Calculated properties

HSE06 hybrid DFT predicts that CsNaPdSb₂ (Cmcm, no. 63) has a theoretical direct band gap of 1.08 eV, a theoretical energy gap including spin-orbit interaction of 1.04 eV and a theoretical minimum direct band gap with spin-orbit coupling of 1.08 eV.

HSE06 hybrid DFT gives CsTl₂BS₃ (P2₁/m, no. 11) a theoretical direct band gap of 2.53 eV, a theoretical energy gap including spin-orbit interaction of 2.29 eV and a theoretical minimum direct band gap with spin-orbit coupling of 2.31 eV.